DFT results

[HSE06 (relaxed in HSE06)] low-density amorphous InGaZnO4 (5.24 g/cm³) with an O vacancy, independent structural model 8 with 168 atoms (remark: a learned potential made the glass; not checked against measurements; the RPA puts such levels lower in energy; corrected for the glass's own relaxation): energy of the conduction band minimum relative to the (+2/0) transition level, between each charge state's most favourable site = 0.02 eV